First-principles data

WC gives PtIrW$_{2}$ (Pmmm) a volume of 15 Å³ per atom.
PBEsol gives AlGa$_{3}$N$_{2}$Sb$_{2}$ (Cm) a lowest optical phonon at the zone centre (negative if imaginary) of 49.38 cm⁻¹.
r2SCAN predicts that AlPOTeSe$_{2}$ (P1) has a static permittivity of 8.
PBEsol gives BaNa$_{2}$SiSe$_{4}$ (I-42m) a hole mass (harmonic mean over directions) of 0.962 m_e, an elastic constant C11 of 58.28 GPa, an elastic constant C12 of 17.11 GPa, an elastic constant C13 of 17.52 GPa and an elastic constant C33 of 46.45 GPa.
HSE12s gives Pb$_{2}$BeMgAs$_{4}$ (I-4) a mean electron mass of 0.05 electron masses.
HSE06+D3 predicts that Zr$_{3}$SeS$_{5}$ (R3) (biaxially strained by +0.5% in the (0001) plane) has a lowest optical phonon at the zone centre (negative if imaginary) of 65.39 cm⁻¹.
r2SCAN+rVV10 gives TiHfSe$_{2}$Te$_{2}$ (P3m1) (biaxially strained by -1% in the (0001) plane) a calculated band gap of 0.0 eV.
SevenNet-0 (machine-learned potential) predicts that In3Al2AsSb4 (R3m) (-1% biaxial strain in the (10-10) plane) (remark: without LO-TO splitting) has a top optical phonon of 302 cm⁻¹.